Computed values

Within r2SCAN+rVV10, RuO4 adsorbed on a full inhibitor layer of trimethylamine (bound by NMe3 → C3H8N* + ½ H2; 3.2 per nm²) on Ru(0001) (clean surface) (surface cell area 1.57 nm²) is found to have an interatomic distance of the closest molecule–surface ruthenium–ruthenium pair of 2.56 Å, a d_min(O_molecule–Ru_surface) of 1.91 Å, a Ru height of the precursor above the pristine layer's top heavy atom of -0.8 Å and a Bader charge of the adsorbate of -1.89 e.